Formula; Space group; Case; Functional; Remark; Result
amorphous InGaO_x (In/Ga = 1/2); -; "O atom (bonded to 2 In and 2 Ga; 2.91 Å from the defect) at an O vacancy (charge 0; the missing O was bonded to 3 Ga; nearest metals Ga at 1.5 Å, Ga at 1.5 Å, Ga at 2.4 Å, Ga at 3.0 Å and Ga at 3.0 Å)"; LAK on r²SCAN geometries; "such values missed their lab check; a learned potential made the glass"; ¹⁷O quadrupolar coupling constant C_Q 3.45 MHz
SiH3SiH2SiH2 on Si-terminated tetragonal MoSi2(112) with 5.6 preadsorbed I atoms per nm²; -; cell cross-section 1.24 nm^2; rev-vdW-DF2; "the surface itself rearranges; the layer rearranges into a higher form than its reference, and a lower one may exist; the search may have missed a lower arrangement of the layer"; "shortest Si_ads–Si_surf distance 2.38 Å; longest Si–H bond in the adsorbed species 1.51 Å; longest Si-Si bond length in the adsorbate 2.36 Å"
Si2H6* → SiH3SiH2* + H* on Co/Si-terminated CoSi(100) with 2.6 acac per nm²; -; 1.56 nm² cell, acac: acetylacetonate; rev-vdW-DF2; "this method missed its lab check on clean surfaces' barriers; the surface itself rearranges; the layer rearranges into a higher form than its reference, and a lower one may exist; it may split as it lands"; E_TS − E_IS, with the adsorbed reactant as initial state 0.24 eV
SiO2/Si(110) stack; -; "interstitial H (charge -1; 1.3 Å into the amorphous SiO2 from the interface; nearest its centre are H at 0.0 Å, Si at 1.5 Å and H at 2.3 Å) in a stack"; PBEsol on HSE06 geometries; "atoms' shifts narrowly missed their lab check; one small model of the interface"; defect-induced initial-state Si 2p core-level shift for one atom 3.9 Å from the defect center -0.23 eV
cubic RuTi; No. 221; Li in solid solution, element-rich limits at μ_i = μ_i(pure element) or where a vacancy formation energy reaches zero, other compounds neglected; optB86b-vdW on r²SCAN geometries; "the same calculation in r2SCAN missed its lab check; this route is in doubt"; "equilibrium activation energy for diffusion by the Ru vacancy mechanism, relative to its most stable site (Ru-rich limit) 8.69 eV; Ti-rich equilibrium activation enthalpy of diffusion via V_Ru, with its most stable site as the zero of energy 5.14 eV"
clean Pt(111) single-crystal surface; -; ordered monolayer of the alcohol C4H10O (R-OH → RO* + ½ H2, R = butyl), 4.28 × 10¹⁴ molecules/cm², 2 per cell; rev-vdW-DF2; "this kind of calculation missed its lab check; such changes were mostly too negative"; WF shift vs. uncoated substrate -1.08 eV
2H-aluminum nitride; -; N-site Br, net charge +2 e; PBEsol (partly with r²SCAN force constants) + T-matrix; "not checked against measurements; the defect's scattering is probably a little low; a charged defect's resonance can depend on the cell's size"; lowest frequency of resonant phonon scattering, identified from phase shifts, sharp or broad 4.0 THz
alpha-aluminium oxide; -; Al-site Na, spin-polarized, total moment 3 μB at charge state +1 and 2 μB at charge state 0; DFT-HSE06; the spin is unsure; "transition level ε(+/0) measured from the VBM 0.82 eV; transition level ε(+/0) measured down from the CBM 7.30 eV"
gas-phase proton-transfer reaction Ta(OH)3I2 + H2O → Ta(OH)4I + HI; -; -; ωB97X-D3(BJ); -; "reacting Ta-I bond length in reactant 1 2.64 Å; MBO(Ta–I) for the reacting bond in the first reactant 1.11; Hirshfeld atomic charge on tantalum in reactant 1 0.68 e; separation between the H and O atoms of the second reactant's reacting bond 0.96 Å; Mayer bond order of the reacting H-O bond in the second reactant 1.00"
gaseous Ta(NtBu)(OH)3; -; name: (tert-butylimido)trihydroxotantalum; binary-encounter-Bethe (BEB) theory on G0W0 levels//ωB97X-D3(BJ); not checked against measurements; "Maxwellian EII rate coefficient at kT_e = 2 eV 5.6e-16 m³/s; Maxwellian EII rate coefficient at kT_e = 3 eV 4.6e-15 m³/s; Maxwellian EII rate coefficient at kT_e = 5 eV 3.1e-14 m³/s; Maxwellian EII rate coefficient at kT_e = 10 eV 1.7e-13 m³/s"
amorphous oxide with a metal composition of In:Ga:Zn = 2:1:2; -; O atom (neighbours Ga at 1.84 Å (which has 4 O), Ga at 1.85 Å (4 O), Zn at 1.98 Å (4 O)), defect-free, melt-quenched sample 7; DFT-r2SCAN; "not checked against measurements; a learned potential made the glass"; O 1s XPS binding energy shift (initial-state approximation) referenced to the mean of all O sites in the defect-free film 0.44 eV
amorphous InZnO_x (In/Zn = 1/2); -; "O atom (bonded to 2 In and 1 Zn; to 2 In and 2 Zn without the defect; 2.64 Å from the defect) at interstitial H (charge -1; as H on metal; nearest metals Zn at 1.7 Å, In at 2.0 Å, Zn at 2.7 Å, In at 2.8 Å and Zn at 2.9 Å)"; LAK on r²SCAN geometries; "such values missed their lab check; a learned potential made the glass; usually not the lowest form at this charge; includes a lasting rearrangement of the glass; the sign means little, as η is near 1"; ¹⁷O quadrupolar coupling constant C_Q -4.00 MHz
cation–anion codoped Pca2₁ ZrO2 (Sc on 6.25% of cation sites, H on 3.12% of anion sites); -; fully relaxed, one Zr30Sc2O62H2 SQS, uniform switching through the tetragonal P4_2/nmc structure; r²SCAN+rVV10; -; "mean distance moved by the anions relative to the cations 0.565 Å; effective charge of an anion over its travel -1.90 e"
a single Ir adatom on monolayer WS2 under 3% of biaxial tension; -; -; HSE06//r²SCAN+rVV10; the same calculation in r2SCAN+rVV10 missed its lab check on barriers; activation energy for adatom hopping along the easiest direction 1.052 eV
zircon-type hafnium orthosilicate; -; Hf-site Au; DD-RSH-CAM; a further charge may be stable; lowest stable defect charge state -3 e
reactant complex of the gas-phase protolysis MoH2(EtCp)2 + HI → MoH2(EtCp)I + EtCpH; -; "singlet; EtCpH: 1-ethylcyclopentadiene"; ωB97X-D3(BJ); -; "entropy minus the summed entropies of the isolated reactants, all at 1 bar and 298 K -143.7 J/(mol K); net charge of the first reactant fragment from Hirshfeld population analysis 0.10 e"
fluorinated In2O3(111) surface of the bixbyite phase at a F coverage of 3.4 nm⁻²; -; reaction In(OH)* + 2 F* → In vacancy + InF2(OH)(g) at a top In atom (originally bonded to 3 O and 3 F), 1.78 nm^2 surface supercell; RPBE//r²SCAN+rVV10; not checked against measurements; desorption energy (E_des) of the etch product 3.91 eV
SiO2(101) (α-cristobalite, 4.9 single silanols/nm²); -; "band of the C-H stretch of CH bonded to two C and Hf (mixed with the O-H stretch of hydrogen-bonded OH bonded to Si; 11 modes per cell) at the reacting site after the step O-Hf(C5H5)2Cl* + H2O → O-Hf(C5H5)2(OH)* + HCl (earlier: HfCp2Cl2 binds at O-H and loses Cl as HCl), supercell cross-section 1.6 nm²"; rev-vdW-DF2; the product may have lower forms; avg. bond length (stretching bonds) 1.089 Å
fluorinated monoclinic HfO2(001), with 7.6 bridging F per nm², then modified (added HF: 0.9 per nm²); -; recoil ejection of H from the surface, kick along the outward normal to the H atom, which has 1 H-O bond to the surface and lies 0.04 Å below the highest atom, 1.06 nm² cell at 0 K, one trajectory after a recoil of 5.681 eV; r²SCAN molecular dynamics; -; "upward displacement of the H atom at 1.79 fs 0.53 Å; upward displacement of the H atom at 4.52 fs 1.04 Å; upward displacement of the H atom at 9.25 fs 1.54 Å; upward displacement of the H atom at 16.17 fs 2.04 Å"
cubic metallic rhodium; No. 225; randomly distributed substitutional Sn on Rh sites, mean over directions with stationary atoms, 12.0 defects for every 100 sites of the host lattice; r²SCAN + Kubo-Greenwood on PBEsol geometries; -; "residual (zero-temperature) resistivity 45.2 μΩ·cm; residual electrical resistivity normalized by defect concentration 3.8 μΩ cm per % of sites"
gas-phase dissociative ionization e⁻ + Ru(vtms)(CO)3 → Ru(CO)3 + SiMe3(vinyl)⁺ + 2 e⁻; -; vtms: vinyltrimethylsilane; r²SCAN-D4//ωB97X-D3(BJ); not checked against measurements; thermochemical threshold E_th(0 K) 10.54 eV
Ni(CH2CHCH2)2(ads) → Ni(CH2CHCH2)(CH2CCH2)(ads) + H(ads) on Si-terminated NiSi2(111), N(CH3)2-precovered at 2.6 nm⁻²; -; cell cross-section 1.15 nm^2; rev-vdW-DF2; the barrier may be too low, as DFT didn't follow the whole path; "stretched C-H bond length in the TS geometry (bond breaking) 1.70 Å; absolute value of the transition-state imaginary frequency, frozen slab 825 cm⁻¹; Bader charge on the adsorbate in the transition state (net) -1.42 e; ΔZPE‡ (forward) -0.18 eV"
(Si2O)≡As in place of (Si2O)≡Si• near the Al2O3/Si(001) interface; -; depth 0.6 Å in the Si, lower (001) face against Al2O3, interface 2; DFT-HSE06; "one site in one model; not checked against measurements"; passivation reaction energy (negative if exothermic) exchanging atoms with grey As and Si (Fermi level at mid-gap of Si) -0.89 eV
h-boron nitride; -; B-site Mg paired with N-site C, at the measured lattice, charge +1, spin 1/2, about Cs symmetry, nucleus: B with 2 N at 1.42 to 1.45 Å and 1 C at 1.49 Å, 2.93 Å from the atom with the most spin, mean of 2 alike; r²SCAN on HSE06 geometries; in a test radical the isotropic part was over 25% off the all-electron value; "isotropic component of the boron-11 hyperfine interaction 13.9 MHz; b(¹¹B) (A∥ = a + 2b) -2.22 MHz"
V_As near the interface of coherently strained In0.5Al0.5As on In0.5Ga0.5As(001); -; 6.6 Å into In0.5Ga0.5As from interface no. 1, site having 2 Ga and 2 In atoms as bonding partners; DFT-HSE06; "one site in one model; one charge is only metastable; the defect moves or rebonds away from this site; not converged with the cell's size; this method missed its lab check"; "energy of the -2/-3 transition level relative to the valence-band edge of In0.5Al0.5As 1.21 eV; (-2/-3) charge transition level below the CBM of In0.5Al0.5As 0.13 eV"
Si-O bond hydrolysis of Si(OH)F2-OH with H3PO4 assistance in aqueous medium; -; 3 additional explicit water molecules, 1 M etchant, associative mechanism; ωB97M-V/SMD//B3LYP-D4; this method missed its lab check; "E_el(TS1, Si-O formation) − E_el(separated reactants) -34.2 kJ mol⁻¹; electronic energy of adduct IM1 with respect to the separated reactants -42.3 kJ mol⁻¹; ΔE_elec of the H-transfer transition state TS2 vs. separated reactants -23.7 kJ mol⁻¹; TS3 electronic energy (H transfer, vs. free reactants) -24.4 kJ mol⁻¹; electronic energy of INT3 (adduct) relative to the separated reactants -46.2 kJ mol⁻¹; E_el(TS4, Si–O cleavage) − E_el(separated reactants) -21.9 kJ mol⁻¹"
monolayer GeTe in the SnS structure; -; relaxed from a polar initial structure; HSE06 on r²SCAN+rVV10 geometries; not checked against measurements; theoretical E_g 1.2 eV
cubic MgZn7Se8; No. 216; Se-site Si, ordered alloy, 16e, Zn×4 at 2.47 Å on average; DFT-HSE06; the host's gap may be too narrow; "transition level ε(4+/2+) measured from the VBM 0.37 eV; transition level ε(4+/2+) measured down from the CBM 2.13 eV; transition level ε(2+/0) measured from the VBM 0.79 eV; transition level ε(2+/0) measured down from the CBM 1.71 eV; transition level ε(0/-) measured from the VBM 1.23 eV; transition level ε(0/-) measured down from the CBM 1.26 eV"
Sc,Mo:HfO2, orthorhombic Pbcn, 12.5% Sc + 6.25% Mo on cation sites; -; stress-free, Hf26Sc4Mo2O64 SQS supercell, one configuration; r²SCAN+rVV10; -; "mean Bader charge on Sc atoms 2.14 e; mean Bader charge on Hf atoms 2.73 e; mean Bader charge on Mo atoms 2.88 e; mean Bader charge on O atoms -1.33 e"
2H-WS2 (P63/mmc) with a substitutional Os_W density of 7.7×10²⁰ cm⁻³ (4.17% of the W sublattice); -; bulk, neutral dopants in a periodic supercell, pristine r2SCAN+rVV10 lattice constants, C2v site symmetry, SOC neglected; HSE06 on r²SCAN+rVV10 geometries; "not checked against measurements; the valence band edge is ill-defined"; "energy shift upon doping of the lowest component of the split valence band maximum -0.150 eV; spectral weight in the lowest-energy level arising from valence band edge splitting 70 %; energy of the second-lowest VBM-derived level in the doped crystal relative to the undoped VBM 0.182 eV; spectral weight carried by the second-lowest component of the split valence band maximum 26 %"
an O vacancy with added N near the interface of amorphous SiO2 on amorphous InGaZnO4 (model 2); -; 0.5 Å into the amorphous InGaZnO4 from interface 2; DFT-HSE06; "one site in one model; includes a wider rearrangement of the stack; this method missed its lab check"; ε(+4/+2) − E_VBM, a-InGaZnO4 1.01 eV
reaction of the HF2⁻ anion with SiF3–Ge(SiH3)3 (model compound for SiGe) that cleaves the Si–Ge linkage in water; -; 3 additional explicit water molecules, 1 M etchant, associative mechanism; r²SCAN-D4/SMD//B3LYP-D4; "this method missed its lab check; the vibrations don't confirm a saddle; ωB97M-V's barriers for Ge and SiGe are far above those from measured etch rates"; "activation free energy at 25 °C (largest rise from the reactants or any earlier minimum) 20.3 kJ mol⁻¹; log10 of the pseudo-first-order Eyring rate constant per bond in s⁻¹ at 25 °C and 1 mol/L etchant 9.2"